Q: What does GFN1-xTB (tight binding) give for trigonal ordered Ge$_{0.125}$Si$_{0.875}$C (P3m1, no. 156) (+2% uniaxial strain along [0001])?
A: The hole effective mass m$_{h}$* harmonically averaged over directions is 0.956 m0, the energy relative to the unstrained structure is 5.727 meV atom⁻¹ and the uniaxial stress (tension positive) is 7.999 GPa.